crystal	system	theory	remark	result
non-crystalline HfO2 with 6.7 surface OH groups per square nanometer	reaction [C2H5S2]* + HfCl4 → Cl* + [C2H5S2]HfCl3 at a full inhibitor layer of 1,2-ethanedithiol (bound by ethanedithiol + OH* → C2H5S2* + H2O; 3.3 per nm²), cell footprint 1.19 nm², gas pressure set to 10 Pa	transition-state theory on HSE06-D3(BJ)//r2SCAN+rVV10	not checked against measurements; an unconfirmed saddle; one patch of a glass that a learned potential made; with estimated vibrations	Arrhenius activation energy referenced to the adsorbed state at 250 °C 0.53 eV; base-10 logarithm of the unimolecular rate constant from the adsorbed state in s⁻¹ at 250 °C 8.0; common logarithm of the rate coefficient for the reverse process (per second) at 250 °C 6.5; log10 of the reaction probability per surface collision at 250 °C -0.2
wurtzite CoO(0001) with 5.7 bridging OH per nm² (a model of cobalt's native oxide)	reaction O-[C3H9Si]* + HfCl4 → O-HfCl3* + [C3H9Si]Cl at a full inhibitor layer of (dimethylamino)trimethylsilane (bound by SiMe3(NMe2) + H* → SiC3H9* + C2H7N; 2.8 per nm²), 1.40 nm² cell, gas at 10 Pa	transition-state theory on r2SCAN+rVV10	not checked against measurements; with estimated vibrations	Arrhenius activation energy referenced to the adsorbed state at 250 °C 1.02 eV; log10 of the prefactor of the reaction from the adsorbed state in s⁻¹ at 250 °C 10.1; base-10 logarithm of the unimolecular rate constant from the adsorbed state in s⁻¹ at 250 °C 0.2; log10 of the reaction probability per surface collision at 250 °C -14.1
bare CoSi2(111), ending in a Si-Co-Si trilayer	reaction Ru(tmm)(CO)3 → Ru(tmm)(CO)2* + CO* (Ru(tmm)(CO)3 = tricarbonyl(trimethylenemethane)ruthenium) at a full inhibitor layer of aniline (bound by aniline → C6H6N* + H*; 3.6 per nm²), 1.10 nm² cell, gas at 10 Pa	transition-state theory on r2SCAN+rVV10	not checked against measurements; a structure isn't fully relaxed; an upper limit; from a constrained structure, not a true saddle; the true top may be higher; with estimated vibrations	Arrhenius activation energy referenced to the adsorbed state at 250 °C 1.99 eV; log10 of the prefactor of the reaction from the adsorbed state in s⁻¹ at 250 °C 10.7; base-10 logarithm of the unimolecular rate constant from the adsorbed state in s⁻¹ at 250 °C -8.5; log10 of the reaction probability per surface collision at 250 °C -21.0
clean TiN(100) surface	reaction [C8H17O3P]H* + MoO2Cl2 → [C8H17O3P]MoOCl2(OH)* at a full inhibitor layer of octylphosphonic acid (bound by OctPO3H2 → PC8H18O3* + ½ H2; 5.0 per nm²), less one molecule per cell,, cell footprint 1.78 nm², gas pressure set to 10 Pa	transition-state theory on optB88-vdW//r2SCAN+rVV10	not checked against measurements; a higher saddle may lie on the way; from a constrained structure, not a true saddle; its electronic state is in doubt; the top may be a constrained point on the way into the layer; with estimated vibrations	Arrhenius activation energy referenced to the adsorbed state at 400 °C 0.95 eV; base-10 logarithm of the unimolecular rate constant from the adsorbed state in s⁻¹ at 400 °C 4.9; common logarithm of the rate coefficient for the reverse process (per second) at 400 °C 2.7; lg(r_f / s⁻¹) per site, reverse reaction excluded, T = 400 °C -0.9
bare W(110) surface	reaction Hf(NMe2)4 → C8H23HfN4* + H* (by C-H scission; Hf(NMe2)4 = tetrakis(dimethylamido)hafnium) at a full inhibitor layer of pentanenitrile (bound by BuCN → C5H8N* + ½ H2; 2.7 per nm²), less one molecule per cell,, cell footprint 1.48 nm², gas pressure set to 10 Pa	transition-state theory on optB88-vdW//r2SCAN+rVV10	not checked against measurements; an unconfirmed saddle; its electronic state is in doubt; with estimated vibrations	Arrhenius activation energy referenced to the adsorbed state at 250 °C 0.47 eV; base-10 logarithm of the unimolecular rate constant from the adsorbed state in s⁻¹ at 250 °C 4.0
bare Cu(111)	reaction [C3H7O]* + Hf(NMe2)4 → NMe2* + [C3H7O]Hf(NMe2)3 (Hf(NMe2)4 = tetrakis(dimethylamido)hafnium) at a full inhibitor layer of isopropanol (bound by iPrOH → C3H7O* + ½ H2; 3.4 per nm²), less one molecule per cell,, 1.48 nm² cell, gas at 10 Pa	transition-state theory on rev-vdW-DF2//r2SCAN+rVV10	not checked against measurements; from a constrained structure, not a true saddle; the products lie above the transition state; the top may be a constrained point on the way into the layer; with estimated vibrations	Arrhenius activation energy referenced to the adsorbed state at 250 °C 0.88 eV; base-10 logarithm of the unimolecular rate constant from the adsorbed state in s⁻¹ at 250 °C 1.4; common logarithm of the rate coefficient for the reverse process (per second) at 250 °C 3.4; log10 of the reaction probability per surface collision at 250 °C -11.3
amorphous Si3N4 with 4.3 NH2 and 4.3 NH per nm², carrying the product of N-H* + Ru(acac)2(CO)2 → N-Ru(acac)(CO)2* + Hacac	reaction Ru(acac)(CO)2* + H2 → RuH(CO)2* + Hacac, cell footprint 2.33 nm², gas pressure set to 10 Pa	transition-state theory on rev-vdW-DF2//r2SCAN+rVV10	not checked against measurements; its edge-sharing tetrahedra may be unusually reactive; one patch of a glass that a learned potential made; the precursor's own reaction is doubtful; the slab has a lower form	Arrhenius activation energy referenced to the adsorbed state at 250 °C 0.86 eV; base-10 logarithm of the unimolecular rate constant from the adsorbed state in s⁻¹ at 250 °C 4.3; common logarithm of the rate coefficient for the reverse process (per second) at 250 °C 8.4; log10 of the reaction probability per surface collision at 250 °C -9.1
bare Ru(0001) surface	reaction HfCp2Me2 → C12H15Hf* + H* (by C-H scission; HfCp2Me2 = bis(cyclopentadienyl)dimethylhafnium) at a full inhibitor layer of bis(dimethylamino)dimethylsilane (bound by SiMe2(NMe2)2 → SiC6H17N2* + ½ H2; 1.9 per nm²), less one molecule per cell,, cell footprint 1.57 nm², gas pressure set to 10 Pa	transition-state theory on r2SCAN+rVV10	not checked against measurements; with estimated vibrations	Arrhenius activation energy referenced to the adsorbed state at 250 °C 0.49 eV; log10 of the prefactor of the reaction from the adsorbed state in s⁻¹ at 250 °C 13.1; base-10 logarithm of the unimolecular rate constant from the adsorbed state in s⁻¹ at 250 °C 8.4; common logarithm of the rate coefficient for the reverse process (per second) at 250 °C 4.1; log10 of the reaction probability per surface collision at 250 °C 0.0
non-crystalline Al2O3 with 7.2 surface OH groups per square nanometer	reaction O-H* + MoO2Cl2 → O-MoO2Cl* + HCl at a full inhibitor layer of butylsilane (bound by SiH3(nBu) + H* → SiC4H11* + H2; 2.7 per nm²), less one molecule per cell,, cell footprint 1.11 nm², gas pressure set to 10 Pa	transition-state theory on rev-vdW-DF2//r2SCAN+rVV10	not checked against measurements; a higher saddle may lie on the way; an unconfirmed saddle; one patch of a glass that a learned potential made; the slab has a lower form; with estimated vibrations	Arrhenius activation energy referenced to the adsorbed state at 400 °C 0.41 eV; base-10 logarithm of the unimolecular rate constant from the adsorbed state in s⁻¹ at 400 °C 10.2; common logarithm of the rate coefficient for the reverse process (per second) at 400 °C 11.2; log10 of the reaction probability per surface collision at 400 °C -3.7
amorphous MoO3 with 4.1 OH per nm² (a model of molybdenum's native oxide)	reaction Ru(EtCp)2 → C14H17Ru* + H* (by C-H scission; Ru(EtCp)2 = bis(ethylcyclopentadienyl)ruthenium) at a full inhibitor layer of bis(dimethylamino)dimethylsilane (bound by SiMe2(NMe2)2 + H* → SiC4H12N* + C2H7N; 2.0 per nm²), less one molecule per cell,, 1.46 nm² cell, gas at 10 Pa	transition-state theory on HSE06-D3(BJ)//r2SCAN+rVV10	not checked against measurements; from a constrained structure, not a true saddle; one patch of a glass that a learned potential made; the adsorbed precursor is ionized, so this holds only at about one per cell; with estimated vibrations	Arrhenius activation energy referenced to the adsorbed state at 250 °C 0.98 eV; base-10 logarithm of the unimolecular rate constant from the adsorbed state in s⁻¹ at 250 °C 4.2; lg(r_f / s⁻¹) per site, reverse reaction excluded, T = 250 °C -2.6
non-crystalline SiO2 with 4.1 surface OH groups per square nanometer	reaction [C6H5O3P]H* + MoO2Cl2 → [C6H5O3P]MoO2Cl* + HCl at a full inhibitor layer of phenylphosphonic acid (bound by PhPO3H2 + OH* → PC6H6O3* + H2O; 3.4 per nm²), cell footprint 1.45 nm², gas pressure set to 10 Pa	transition-state theory on r2SCAN+rVV10	not checked against measurements; one patch of a glass that a learned potential made; the slab has a lower form; with estimated vibrations	Arrhenius activation energy referenced to the adsorbed state at 400 °C 1.22 eV; log10 of the prefactor of the reaction from the adsorbed state in s⁻¹ at 400 °C 13.2; base-10 logarithm of the unimolecular rate constant from the adsorbed state in s⁻¹ at 400 °C 4.1; log10 of the reaction probability per surface collision at 400 °C -6.1
NH2- and H-passivated Si(100)-(2×1) with one of each on every dimer and the NH2 groups lined up on a single side of the row	reaction N-H* + Hf(MeCp)2Me(OMe) → N-Hf(MeCp)2(OMe)* + CH4 (Hf(MeCp)2Me(OMe) = methoxo(methyl)bis(methylcyclopentadienyl)hafnium), cell footprint 1.18 nm², gas pressure set to 10 Pa	transition-state theory on optB88-vdW//r2SCAN+rVV10	r2SCAN+rVV10 missed its lab check on sticking probabilities; crowded by its periodic images	Arrhenius activation energy referenced to the adsorbed state at 250 °C 1.03 eV; base-10 logarithm of the unimolecular rate constant from the adsorbed state in s⁻¹ at 250 °C 1.6
hydroxylated m-ZrO2(-111) with 4.5 bridging OH/nm²	reaction Ru(acac)2(CO)2 → Ru(acac)(CO)2* + acac* (Ru(acac)2(CO)2 = bis(acetylacetonato)dicarbonylruthenium), cell footprint 1.33 nm², gas pressure set to 10 Pa	transition-state theory on optB88-vdW//r2SCAN+rVV10	r2SCAN+rVV10 missed its lab check on sticking probabilities; a higher saddle may lie on the way; crowded by its periodic images; includes a rearrangement of the surface; the adsorbed molecule has a nearly broken bond	Arrhenius activation energy referenced to the adsorbed state at 250 °C 1.39 eV; base-10 logarithm of the unimolecular rate constant from the adsorbed state in s⁻¹ at 250 °C 0.7; lg(r_f / s⁻¹) per site, reverse reaction excluded, T = 250 °C 0.7
Si0.5Ge0.5(100) with Si–Ge dimers each carrying OH on the Si and H on the Ge, the OH alternating sides along the row	reaction Ge-H* + Ru(EtCp)2 → Ge-Ru(EtCp)* + EtCpH (Ru(EtCp)2 = bis(ethylcyclopentadienyl)ruthenium) at a full inhibitor layer of (dimethylamino)trimethylsilane (bound by SiMe3(NMe2) + H* → SiC3H9* + C2H7N; 3.3 per nm²), cell footprint 1.22 nm², gas pressure set to 10 Pa	transition-state theory on optB88-vdW//r2SCAN+rVV10	not checked against measurements; a structure isn't fully relaxed; from a constrained structure, not a true saddle; one random arrangement of the alloy; with estimated vibrations	Arrhenius activation energy referenced to the adsorbed state at 250 °C 6.55 eV; base-10 logarithm of the unimolecular rate constant from the adsorbed state in s⁻¹ at 250 °C -49.6; log10 of the reaction probability per surface collision at 250 °C -61.6
θ-TaN(0001) with 1 ML NH on the next-layer N sites	reaction N-H* + MoO2Cl2 → N-MoO2Cl* + HCl, cell footprint 0.89 nm², gas pressure set to 10 Pa	transition-state theory on optB88-vdW//r2SCAN+rVV10	r2SCAN+rVV10 missed its lab check on sticking probabilities; crowded by its periodic images; its electronic state is in doubt; the adsorbed molecule is an ion; with estimated vibrations	Arrhenius activation energy referenced to the adsorbed state at 250 °C 0.96 eV; base-10 logarithm of the unimolecular rate constant from the adsorbed state in s⁻¹ at 250 °C 2.4
bare Mo(110) surface	reaction CHO2* + H2 → HCOOH + H* at a full inhibitor layer of HCOOH (bound by HCOOH → CHO2* + ½ H2; 7.2 per nm²), cell footprint 1.54 nm², gas pressure set to 10 Pa	transition-state theory on r2SCAN+rVV10	this method missed its lab check on layers' densities and losses; a lower path may exist; the saddle may be that of another motion	Arrhenius activation energy referenced to the adsorbed state at 250 °C 1.50 eV; log10 of the prefactor of the reaction from the adsorbed state in s⁻¹ at 250 °C 11.3; base-10 logarithm of the unimolecular rate constant from the adsorbed state in s⁻¹ at 250 °C -3.1; common logarithm of the rate coefficient for the reverse process (per second) at 250 °C 4.5; log10 of the reaction probability per surface collision at 250 °C -16.2
amorphous WO3 (OH coverage 4.1 nm⁻²) as native tungsten oxide, functionalized via O-H* + MoO2Br2 → O-MoO2Br* + HBr	reaction MoO2Br* + H2 → MoHO2* + HBr, cell footprint 1.46 nm², gas pressure set to 10 Pa	transition-state theory on HSE06-D3(BJ)//r2SCAN+rVV10	not checked against measurements; one patch of a glass that a learned potential made	Arrhenius activation energy referenced to the adsorbed state at 250 °C 0.94 eV; base-10 logarithm of the unimolecular rate constant from the adsorbed state in s⁻¹ at 250 °C 1.0; common logarithm of the rate coefficient for the reverse process (per second) at 250 °C 10.8; E_a,des of the gaseous product at 250 °C (Arrhenius) 0.35 eV; log10[k_des(product) (s⁻¹)] at 250 °C 10.8; log10 of the reaction probability per surface collision at 250 °C -11.3
bare Pt(111)	reaction Ru(dmpd)2 → C14H21Ru* + H* (by C-H scission; Ru(dmpd)2 = bis(2,4-dimethylpentadienyl)ruthenium), 1.07 nm² cell, gas at 10 Pa	transition-state theory on optB88-vdW//r2SCAN+rVV10	r2SCAN+rVV10 missed its lab check on sticking probabilities; a higher saddle may lie on the way; its electronic state is in doubt; the adsorbed molecule has a nearly broken bond	Arrhenius activation energy referenced to the adsorbed state at 250 °C 1.12 eV; base-10 logarithm of the unimolecular rate constant from the adsorbed state in s⁻¹ at 250 °C 3.0
amorphous TiO2 surface with 4.1 OH per nm², after Mo(cht)(CO)3 adsorption via H transfer from O-H* to cht, giving O-Mo(CO)3(cht·H)*	reaction Mo(CO)3(cht·H)* + H2 → MoH(CO)3(cht·H)* + H* (with that H on an atom that held the fragment), cell footprint 1.46 nm², gas pressure set to 10 Pa	transition-state theory on HSE06-D3(BJ)//r2SCAN+rVV10	not checked against measurements; a higher saddle may lie on the way; one patch of a glass that a learned potential made; with estimated vibrations	Arrhenius activation energy referenced to the adsorbed state at 250 °C 0.96 eV; base-10 logarithm of the unimolecular rate constant from the adsorbed state in s⁻¹ at 250 °C 8.0; common logarithm of the rate coefficient for the reverse process (per second) at 250 °C 5.6; lg(r_f / s⁻¹) per site, reverse reaction excluded, T = 250 °C -0.6